First-principles data

* amorphous HfO2 with 6.7 F per nm², surface O atom (bonded to 4 Hf; 3.6 Å below the adsorbate-free surface's top heavy atom) beside intact adsorbed HfCl4, coverage 0.84 per nm²: HSE06 ΔSCF on r²SCAN+rVV10 geometries (remark: its lab check passed, but had no case like this; one small patch, and a learned potential made the glass; the surface is metastable, as it has a lower form; a bond of the surface opens) binding energy Eb of the oxygen 1s level with respect to the vacuum level of the surface without adsorbates (calibrated to one measured line) 536.15 eV, ΔBE(O 1s) vs. the substrate peak 0.52 eV